Task: estimate the r2SCAN result for cubic LiNbIrAl in F-43m, No. 216 (remark: doubtful: the gap is so narrow that the bands may be inverted).
Answer: mean electron mass 0.26 m_e

Task: estimate the rSCAN result for cubic xenon in Im-3m, No. 229.
Answer: mean electron mass 0.45 m_e

Task: estimate the r2SCAN result for tetragonal Cs<sub>3</sub>TaSe<sub>4</sub> in I-42m, No. 121.
Answer: mean electron mass 0.94 m_e

Q: What does MS-B86bl give for Cd2GeSiN4 in I-42m?
A: The mean electron mass is 0.15 m_e.

Q: What does PBEsol give for orthorhombic GaAl<sub>4</sub>As<sub>4</sub>Sb in Imm2, No. 44 (-0.75% biaxial strain in the (001) plane)?
A: The mean electron mass is 0.13 m_e.

Task: estimate the rVV10 result for Sn4AtI7 in Cm (on the lattice of Pb4AtI7).
Answer: mean electron mass 0.29 m_e

Q: What does r2SCAN give for rhombohedral MgAuCl<sub>3</sub> in R-3, No. 148 (remark: doubtful: it relaxed to a cell whose proportions differ from the given one's by over 8%)?
A: The mean electron mass is 0.52 m_e.

Q: What does HSE06 give for rhombohedral CaMgPH in R-3m, No. 166?
A: The mean electron mass is 0.49 m_e.